Computed values

ScIr2AuB2 (Cmmm, orthorhombic) by DFT-PBEsol → formation energy per atom -0.35 eV atom⁻¹
RaSnCl3F3 (P1, triclinic) by DFT-r2SCAN → electron band mass 0.61 m₀
Cs2NaCdF6 (Fm-3m) by DFT-r2SCAN (remark: doubtful: the average over energy may be far from the value at the Fermi level itself, and can even change the other way) → DOS within ~0.2 eV of EF 0.865 states/eV per atom
Mg2CdZnTe4 (Pmm2, orthorhombic) by PET-OMAD-S (machine-learned potential) (remark: without LO-TO splitting) → ω_max(Γ) 261 cm⁻¹